Simulation summary

indium aluminum arsenide (In$_{3}$AlAs$_{4}$) in P$\bar{4}$3m, no. 215, Rh substitutional on In, an ordered alloy
functional: DD-RSH-CAM
r$_{min}$(Rh–As), charge state q = +2: 2.37 angstrom
off-center displacement of Rh (charge state +2): 0.02 angstrom
r$_{min}$(Rh–As), charge state q = +1: 2.39 angstrom
off-center displacement of Rh (charge state +1): 0.04 angstrom
r$_{min}$(Rh–As), charge state q = 0: 2.43 angstrom
off-center displacement of Rh (charge state 0): 0.01 angstrom

CuAu-ordered GaAlAs$_{2}$ in P$\bar{4}$m2, no. 115, Rh substitutional on Al, an ordered alloy
functional: r²SCAN
r$_{min}$(Rh–As), charge state q = +2: 2.37 angstrom
off-center displacement of Rh (charge state +2): 0.06 angstrom
r$_{min}$(Rh–As), charge state q = +1: 2.39 angstrom
off-center displacement of Rh (charge state +1): 0.04 angstrom
r$_{min}$(Rh–As), charge state q = -1: 2.43 angstrom
off-center displacement of Rh (charge state -1): 0.01 angstrom